Computed values

cerium-doped tetragonal-phase ZrO2 (P42/nmc), doping level 6.25% of cation sites (polar-phase (111) in-plane lattice, ε∥ = -1%, this phase in its lowest-energy epitaxial orientation, single quasirandom Zr30Ce2O64 supercell) was studied in HSE06 on r2SCAN+rVV10 geometries (remark: not checked against measurements), where its calculated bandgap (counting any defect levels) equals 4.3 eV.
Within r²SCAN, the recoil ejection of H from the surface of α-cristobalite SiO2(101) with 4.9 OCH3 per nm² (H recoil perpendicular to and away from the surface, outermost site, 1 H–C surface bond, cell area 1.63 nm², 0 K) (remark: not checked against measurements) is found to have a rigid dissociation energy for loss of neutral H (no atoms relaxed) of 4.65 eV.
The reaction Hf(NMe2)4 → HfC8H24N4(H)* (in which the surface's O-H bond parts, with what it took from the surface in brackets; Hf(NMe2)4 = tetrakis(dimethylamido)hafnium) on amorphous HfO2 with 6.7 OH per nm² (1.19 nm² cell, gas at 10 Pa) was studied in transition-state theory on rev-vdW-DF2//r2SCAN+rVV10 (remark: this method missed its lab check on sticking probabilities; from a constrained structure, not a true saddle; includes a rearrangement of the surface; one patch of a glass that a learned potential made; with estimated vibrations), where its log10 of the first-order rate constant for reaction of the adsorbed species, in s⁻¹, at 250 °C equals 12.3.
Within RPBE//rev-vdW-DF2, OH adsorbed on Mo(110) already carrying 2.7 CH2CHCH2 adsorbates per square nanometre (1.12 nm² surface supercell) (remark: the same calculation in rev-vdW-DF2 missed its lab check on clean surfaces) is found to have an E_f (vs. H2O(g), H2(g)) of -0.68 eV and an adsorption energy relative to that on the clean surface (positive = destabilized) of 0.20 eV.
NHNH adsorbed on Cu(111) was studied in optB88-vdW//rev-vdW-DF2 (remark: the same calculation in rev-vdW-DF2 missed its lab check on binding energies), where its G_ads (harmonic), 10 Pa, 200 °C equals 0.33 eV, its G_ads (harmonic), 10 Pa, 300 °C equals 0.58 eV and its G_ads (harmonic), 10 Pa, 400 °C equals 0.82 eV.
An O atom (bonded to 1 In, 1 Ga and 1 Zn; 3.20 Å from the defect) at an O vacancy (charge 0; the missing O was bonded to 1 In, 1 Ga and 1 Zn; nearest metals In at 1.9 Å, Zn at 2.0 Å, Ga at 2.0 Å, Zn at 3.2 Å and Zn at 3.3 Å) in a-In–Ga–Zn–O with cation ratio In:Ga:Zn = 1:1:4 was studied in LAK on r2SCAN geometries (remark: such values missed their lab check; a learned potential made the glass; it may ionize in a larger cell), where its ¹⁷O quadrupolar coupling constant C_Q equals 3.13 MHz.
Within ωB97X-D3(BJ), TS(NbCl5 + H → NbCl4 + HCl, gas-phase abstraction) (on the doublet potential energy surface) is found to have an imaginary frequency magnitude of 1016 cm^-1, a Hirshfeld charge of the first reactant fragment of -0.02 e and a net spin population on the first reactant fragment of 0.31.
An O atom (bonded to 2 Ga and 1 Zn at 1.85 to 1.99 Å) in amorphous gallium zinc oxide with an atomic Ga:Zn ratio of 1:1 (defect-free, melt-quenched sample 1) was studied in r2SCAN with semicore states (remark: such values missed their lab check; a learned potential made the glass), where its ¹⁷O quadrupolar coupling constant C_Q equals -5.07 MHz.
the SiHFCl + F⁻ channel of DEA to gaseous SiHF2Cl was studied in B2GP-PLYP-D3(BJ)//ωB97X-D3(BJ) (remark: not checked against measurements), where its 0 K thermochemical limit for the reaction equals 3.42 eV.
Within ωB97M-V//r2SCAN+rVV10, SiH4 on Cl-terminated Si0.5Ge0.5(100)-(2×1), with one Cl per dimer atom (molecular adsorption, coverage 0.82 nm⁻²) (remark: not checked against measurements; one random arrangement of the alloy) is found to have an adsorption energy E_ads (negative = exothermic) of -0.16 eV.
Within LDA, polar orthorhombic (Pca21) HfO2 with Ca on 6.25% of the cation sites and Mo on 6.25% of the cation sites (stress-free, one quasi-random Hf28Ca2Mo2O64 cell, single domain, axis 1 the long one and 3 along the polarization as counted from fluorite) (remark: not checked against measurements) is found to have a piezoelectric stress coefficient e33 of -1.55 C/m2, a piezoelectric stress coefficient e31 of -1.59 C/m2, a piezoelectric stress coefficient e32 of -1.44 C/m2, a piezoelectric stress coefficient e15 of -0.17 C/m2 and a piezoelectric stress coefficient e24 of 0.77 C/m2.
A surface Zr atom (bonded to 7 O, and to F of the adsorbate; 0.9 Å below the adsorbate-free surface's top heavy atom) beside reacted XeF2 (split into Xe (with no bond to the surface) and 2 × F (on Zr)) on hydroxylated monoclinic ZrO2(-111), with 4.5 bridging OH per nm² (coverage 0.75 per nm²) was studied in r2SCAN ΔSCF on r2SCAN+rVV10 geometries (remark: its lab check passed, but had no case like this; its calibration, in a metal, may not carry over; other products may be lower; less sure for a transition metal in a compound), where its Zr 3d5/2 XPS binding energy referred to the vacuum level of the surface before adsorption and calibrated to a single measured peak equals 186.43 eV.